- (110)-oriented Co1 Mn1 surface [Pm-3m], 6.0 Å thick film: MACE-MPA-0 (machine-learned potential) γ<sub>surf</sub> 2.06 J/m^2
- (11-20)-oriented Ag2 Th1 surface [P6/mmm], 12.0 Å thick film: DFT-PBEsol γ<sub>surf</sub> 1.50 J/m^2
- (0001)-oriented Mo1 Ru3 surface [P6<sub>3</sub>/mmc], 6.5 Å thick film: DFT (r2SCAN) (remark: doubtful: it includes the strain energy of another functional's geometry) γ<sub>surf</sub> 2.63 J/m^2
- (100)-oriented O5 Ti1 W1 surface [Pmn2<sub>1</sub>], 3.8 Å thick film: PET-OMAD-S (machine-learned potential) γ<sub>surf</sub> 0.49 J/m^2